| formula | symmetry | system | functional | remark | result |
|---|---|---|---|---|---|
| Bi2Al4O9 | Pbam | neutral Vac(Al) (6-fold site), 30-atom simulation cell, with respect to the elemental phases | r2SCAN | doubtful: it includes the strain energy of another functional's geometry | defect formation energy 12.4 eV |
| (100) Ga2AlP2As surface | I-4m2 | t_film = 5.9 Å | HSE06@PBE | - | electron affinity 4.8 eV |